Simulation summary

r²SCAN+rVV10 predicts that cubic rubidium hexaiodostannate(IV) has an E_form of -1.0 eV/atom.

r²SCAN+rVV10 gives diamminenickel(II) iodide (C2/m) an E_form of -0.4 eV/atom. Experiment gives Ni(NH3)2I2 (phase not stated) a formation enthalpy of -350 kJ/mol (single crystal).

r2SCAN predicts that barium digermanide (P6/mmm) has an E_form of -0.5 eV/atom.

r2SCAN predicts that LaCuS2 (P21/c) has an E_form of -1.7 eV/atom.

PBE gives LiSc7Mg2 (P-6m2) an E_form of 0.0 eV/atom.

PBE predicts that KPt2 (Fd-3m) has an E_form of -0.2 eV/atom.

PBE predicts that LaPd2Cu (Cmcm) has an E_form of -0.6 eV/atom.

r²SCAN+U+rVV10 gives LiMnPO4·3H2O (P3) an E_form of -1.7 eV/atom.

r2SCAN predicts that melilite-type Ca2ZnGe2O7 has an E_form of -2.4 eV/atom.

r²SCAN+U gives NaCoSbO4 (Imma) an E_form of -1.6 eV/atom.

PBE gives K2Cd3Pb (P63/mmc) an E_form of -0.1 eV/atom.

r2SCAN gives ThCoAl (Pnma) (spin-unpolarized) an E_form of -0.4 eV/atom.

r²SCAN+rVV10 gives CsPd2P2 (Cmcm) an E_form of -0.6 eV/atom.

rev-vdW-DF2 predicts that lithium phosphinate (C2/m) has an E_form of -1.4 eV/atom.

r²SCAN+rVV10 predicts that SrPbBr4 (I41/amd) has an E_form of -1.7 eV/atom.

PBE gives LiCa2Sb (P63/mmc) an E_form of -0.6 eV/atom.

PBE predicts that tin sesquiselenide (Pnma) has an E_form of -0.4 eV/atom.

r²SCAN+rVV10 predicts that CsLiPtS2 (Fmmm) has an E_form of -1.0 eV/atom.

r²SCAN+rVV10 gives K2CuPdCl6 (P21) an E_form of -1.4 eV/atom.

r2SCAN predicts that NaYSe2 (P2/m) has an E_form of -2.0 eV/atom.

r2SCAN predicts that Lu2PaS4 (P2/m) (spin-unpolarized) has an E_form of -2.1 eV/atom.

r²SCAN+D4 predicts that seleninyl bromide (P-1) has an E_form of -0.3 eV/atom. In experiments on SeOBr2 (phase not stated), the formation enthalpy is -140 kJ/mol (298.15 K).

PBE gives ScB2C4 (Pmc21) an E_form of -0.3 eV/atom.

r²SCAN+rVV10 gives YBeNS (P63mc) an E_form of -1.7 eV/atom.